Within DFT-PBEsol, Al4InN5 [R-3m] (remark: doubtful) is found to have a hole mass (harmonic mean over directions) of 0.640 m_e.
BiSeBr [Pnma] was studied in rVV10 (remark: doubtful), where its hole mass (harmonic mean over directions) equals 0.828 m_e.
Within DFT-PBEsol, ordered PbSe₀.₂₅Te₀.₇₅ [R3m] is found to have a hole mass (harmonic mean over directions) of 0.442 m_e.
zincblende BP was studied in DFT-r2SCAN, where its hole mass (harmonic mean over directions) equals 0.267 m_e.